Within hybrid DFT (HSE06), CdPbC4N4S4 [C2] is found to have a mean Cd-site bond distance (CN = 4) of 2.432 Å.
CdZn3Te4 [Pm] was studied in DFT (r2SCAN), where its mean Cd-site bond distance (CN = 4) equals 2.802 Å.
Li2CdGeS2Se2 [C2] was studied in DFT (r2SCAN), where its mean Cd-site bond distance (CN = 4) equals 2.619 Å.
CdBr3 [C2] was studied in DFT (PBEsol), where its mean Cd-site bond distance (CN = 4) equals 2.603 Å.
Cd2Zn4S2TeSe3 [C2] was studied in DFT (r2SCAN), where its mean Cd-site bond distance (CN = 4) equals 2.591 Å.
Within DFT (r2SCAN), Cd6SSe2Te3 [Pm] is found to have a mean Cd-site bond distance (CN = 4) of 2.732 Å.